## ZnK₂Cs₂Sb₂ [R3̄m, no. 166], As_Sb center, 1 in 8
hybrid DFT (HSE06) results
energy of substitution: 0.04 eV

## GaCdSbTe [R3m, no. 160]
GW (G₀W₀@r2SCAN) results
theoretical widest band gap in the vicinity of the Fermi level: 0.537 eV
theoretical energy of the lowest unoccupied state relative to the highest occupied state: 0.537 eV

## Mg2NiIn8 [P4/mmm], neutral C interstitial, 33-atom cell, from the pure elements
hybrid DFT (HSE06) results
remark: doubtful: it includes the strain energy of another functional's geometry
energy of formation: 2.95 eV

## Co₃V [Pm3̄m, no. 221], Pd_Co center, 1 in 24
hybrid DFT (HSE06) results
energy of substitution: -0.02 eV

## Ni₂Ru₄Sc₃Hf₃ [I4/mmm, no. 139]
MACE-MPA-0 (machine-learned potential) results
average volume per atom: 16.6 Å³/atom

## ZnPtBa (112̄0) surface [P6₃/mmc, no. 194], 8.8 Å film
optPBE-vdW results
vacuum work function: 3.06 eV

## Zr₈Sc (001) surface [I4/mmm, no. 139], 8.8 Å film
DFT (r2SCAN) results
avg. NN distance rNN: 3.046 Å
film thickness measured between the outermost atomic centers: 6.904 Å
shortest interatomic distance: 3.029 Å

## Rh₂CaGe₂ [P4/nmm, no. 129], V_Rh× center (5-fold site), 30-atom cell
DFT-PBEsol results
density of states within about 0.4 eV of the Fermi energy: 0.444 states/eV per atom

## ordered In₀.₈₇₅Al₀.₁₂₅P₀.₂₅Sb₀.₇₅ [Pm, no. 6], Ti_In center (site 3 of 7), 1 in 14
r2SCAN+D3(BJ) results
energy of substitution: 0.46 eV

## In₅AgMg₄ [P4/mmm, no. 123], Mg_In× center (site 1 of 3), 40-atom cell, from the pure elements
DFT-PBEsol results
energy of formation: 0.18 eV

## InNiRbCl₆ [P312, no. 149]
RS-DDH results
theoretical widest band gap in the vicinity of the Fermi level: 6.120 eV
theoretical energy of the lowest unoccupied state relative to the highest occupied state: 6.120 eV
largest single-site spin moment (m_max): 1.720 μB

## SnZn₂As₃ (010) surface [Cc, no. 9], 6.1 Å film
DFT (LDA) results
remark: doubtful: it includes the strain energy of another functional's geometry
surface energy per unit area: 0.86 J/m^2

## IrLaSiN [P4/nmm, no. 129], Sb_Si center, 1 in 8
DFT (r2SCAN) results
density of states within about 0.4 eV of the Fermi energy: 0.288 states/eV per atom

## CdSeO4 [Pmn21], (100) surface, 13.1 Å film
HSE06@PBE results
theoretical smallest direct gap: 4.244 eV

## V₂HfO₆ (110) surface [C2/m, no. 12], 12.9 Å film
hybrid DFT (HSE06) results
EA: 3.89 eV

## TlSe-type In₀.₅Ga₀.₅Te
DFT (r2SCAN) results
theoretical energy of the lowest unoccupied state relative to the highest occupied state: 0.060 eV

## rhombohedral arsenic telluride, two-dimensional structure, 1 layer
DFT (LDA) results
VBM depth below vacuum: 5.01 eV

## Rb2OsF6 [P-3m1], neutral F interstitial, 27-atom cell, from the pure elements
SevenNet-0 (machine-learned potential) results
energy of formation: -1.81 eV

## ordered MgIn₀.₈Ga₀.₂ [P4/mmm, no. 123], V_Mg× center (site 3 of 3), 40-atom cell
DFT (r2SCAN) results
mean radial displacement of the defect's first coordination shell (positive outward): -0.108 Å
maximum change in position of a host atom: 0.317 Å

## VP2S6 [R3], sheet, 2 layers
r2SCAN+D3(BJ) results
avg. NN distance rNN: 2.072 Å
out-of-plane distance between the outermost atoms: 9.422 Å
mean layer spacing: 6.281 Å

## AuFe₄Ti [F4̄3m, no. 216], Ti_Au× center, 24-atom cell
DFT-PBEsol results
remark: doubtful
density of states within about 0.4 eV of the Fermi energy: 0.960 states/eV per atom
spin polarisation in the vicinity of the Fermi level: -16.07 %
M_tot per cell: 24.41 μB
largest single-site spin moment (m_max): 1.790 μB

## MgTiPd [P4/nmm], neutral Mg vacancy, 54-atom cell
r2SCAN+rVV10 results
density of states within about 0.4 eV of the Fermi energy: 0.524 states/eV per atom

## ReSTe [P-1], sheet, 1 layer
DFT (LDA) results
theoretical smallest direct gap: 1.068 eV

## Ni₃Fe₂Mn [P4/mmm, no. 123]
DFT-PBEsol results
bulk modulus B: 216 GPa